| Compound | Space group | System | Theory | Valence band maximum below the vacuum level [eV] |
|---|---|---|---|---|
| Be₄Te₃Se | P4̄m2 | (114) face, Be₄Te₃Se-terminated, with Be₄Te₃Se beneath, from the bulk band edges | DFT (r2SCAN) | 5.49 |
| Ba2Ti6O13 | C2/m | (20-1) surface, ending in O over O and Ba, from the bulk band edges | r2SCAN+U | 3.27 |
| ScAuBaTe₃ | P2₁/m | (100) face, Au-terminated, with Te beneath, from the bulk band edges | hybrid DFT (HSE06) | 4.35 |
| AlSbO4 | I41md | (110) surface, ending in 2 O over AlSb, from the bulk band edges | DFT (r2SCAN) | 8.42 |
| Na2MgSn | P63/mmc | (10-11) surface, ending in Na over NaMg, from the bulk band edges | DFT (r2SCAN) | 2.81 |
| Ca₂YW₂O₁₂As | I4₁/a | (001) face, terminated by 2 O, with Ca beneath, from the bulk band edges | DFT (r2SCAN) | 7.68 |
| TaMnBa₂O₆ | I4/mmm | (001) face, terminated by a half-occupied layer of Ba, with O beneath, from the bulk band edges | r2SCAN+U | 3.61 |
| cobaltite (cobalt sulfarsenide) | - | (001) face, S-terminated, with Co beneath, from the bulk band edges | DFT (r2SCAN) | 5.66 |